According to HISS, a slab model of the (001) surface of FeCoNi (film thickness ~11 Å, plane indexed on the ordered lattice) has a largest spin moment on one atom of 3.288 μB.
At the GGA-PBEsol level, the (100) surface of tetragonal USbSe (space group P4/nmm, tetragonal) (6.1-Å-thick slab) (remark: doubtful: differences from other cells or methods may come from unequal k-meshes, smearings or other settings) shows a largest spin moment on one atom of 2.154 μB.
According to r²SCAN+rVV10, the (110) surface of TiMnPtAl (space group F-43m) (6.3 Å film) has a largest spin moment on one atom of 4.208 μB.
According to sX-LDA, the (001) surface of layered perovskite K2NiF4 (13.0-Å-thick slab) (remark: not the ground state) has a largest spin moment on one atom of 1.858 μB.
According to HSE, orthorhombic EuS2 (space group Immm, orthorhombic) has a largest spin moment on one atom of 6.040 μB.
At the HSE level, the (100) surface of tetragonal GdZnAsO (space group P4/nmm, tetragonal) (5.9-Å-thick slab) shows a largest spin moment on one atom of 6.855 μB.
According to r²SCAN, the (0001) surface of MgFe6Ge4 (space group R-3m) (6.5 Å film) has a largest spin moment on one atom of 2.846 μB.
At the r²SCAN level, Br substituting for O (site 3 of 9) in triclinic Cu3Mo2O9 (space group P-1, triclinic) (1 out of 18) shows a largest spin moment on one atom of 0.628 μB.
At the HSE level, the (100) surface of InNiO3 (space group Pnma) (10.6 Å film) shows a largest spin moment on one atom of 1.014 μB.
According to mTASK, monoclinic NaCr3O8 (space group C2/m, monoclinic) has a largest spin moment on one atom of 2.971 μB.
According to DD-RSH-CAM, Bi substituting for Se in tetragonal Ag2InBSe4 (space group I-4, tetragonal) (1 out of 16) (remark: doubtful: differences from other cells or methods may come from unequal k-meshes, smearings or other settings) has a largest spin moment on one atom of 0.176 μB.
At the HSE level, the (100) surface of orthorhombic IrF4 (space group Fdd2, orthorhombic) (7.0-Å-thick slab) shows a largest spin moment on one atom of 1.536 μB.
At the HSE level, Ir substituting for Mg in MgC2 (space group P42/mnm) (1 in 16) (remark: doubtful: the result may have an error that comes from the set-up or the analysis) shows a largest spin moment on one atom of 0.633 μB.
At the LDA+U level, monoclinic VB2F8 (space group C2/m, monoclinic) shows a largest spin moment on one atom of 2.657 μB.
At the r²SCAN+rVV10 level, the (100) surface of BaLaNiRuO6 (space group I-4) (11.1 Å film) shows a largest spin moment on one atom of 1.754 μB.
At the r²SCAN level, orthorhombic VSe (space group Cmcm, orthorhombic) shows a largest spin moment on one atom of 2.515 μB.
At the vdW-DF-cx level, the (110) surface of Ni2P2O7 (space group C2/m) (14.9 Å film) (remark: not the ground state) shows a largest spin moment on one atom of 1.631 μB.
At the optPBE-vdW level, the (10-10) surface of rhombohedral AgCuF6 (space group R-3, rhombohedral) (6.1-Å-thick slab) shows a largest spin moment on one atom of 0.756 μB.
According to HSE, MnSbO4 (space group P2/c) has a largest spin moment on one atom of 3.493 μB.
According to r²SCAN, the (001) surface of orthorhombic Ca3CrN3 (space group Cmcm, orthorhombic) (5.0-Å-thick slab) has a largest spin moment on one atom of 0.132 μB.
At the PBEsol+SOC level, LaNdAl2O2Se4 (space group Cm) shows a largest spin moment on one atom of 2.911 μB and a largest orbital moment on one atom, in size of 2.062 μB.
At the MS1 level, a sheet of InCrS3 (space group Cmc21) (1 layer) shows a largest spin moment on one atom of 2.962 μB.
According to HSE, the (010) surface of monoclinic MgLa2IrO6 (space group P21/c, monoclinic) (8.4-Å-thick slab) has a largest spin moment on one atom of 0.553 μB.
At the GGA-PBEsol level, the (010) surface of M'-type GdTaO4 (16.4-Å-thick slab) shows a largest spin moment on one atom of 6.868 μB.
At the HSE level, the (100) surface of Cu2InFeSe4 (space group I-42m) (14.1 Å film) shows a largest spin moment on one atom of 3.855 μB.
According to HSE, the (110) surface of orthorhombic VSnS4 (space group Imma, orthorhombic) (4.9-Å-thick slab) has a largest spin moment on one atom of 0.969 μB.
At the PBEsol+SOC level, trigonal BaMnP2Se8 (space group P-3, trigonal) shows a largest spin moment on one atom of 2.916 μB and a largest orbital moment on one atom, in size of 0.002 μB.
According to LDA, CrAsTe (space group Pca21) has a largest spin moment on one atom of 3.361 μB.
At the GGA-PBEsol level, the (010) surface of SrVO3 (space group P21/m) (7.9 Å film) shows a largest spin moment on one atom of 0.793 μB.
According to GGA-PBEsol, monoclinic Mg4Ag8Ga4OF27 (space group Pm, monoclinic) has a largest spin moment on one atom of 0.279 μB.
According to mBEEF, Ag substituting for Ir (site 1 of 2) in tetragonal RuIr2Co (space group I-4m2, tetragonal) (1 out of 16) (remark: doubtful) has a largest spin moment on one atom of 1.844 μB.
At the HSEsol level, the (001) surface of Ni4ZnO5 (space group Immm) (21.9 Å film) (remark: not the ground state) shows a largest spin moment on one atom of 1.752 μB.